Computed values

We ran SevenNet-l3i5 (machine-learned potential) on NbO₈V₃ (space group C222, #21) (remark: doubtful: the cell and its end members may not have kept one structure) and found that its energy of mixing from NbO2 and VO2 in the I41/amd structure is -86.03 meV/atom.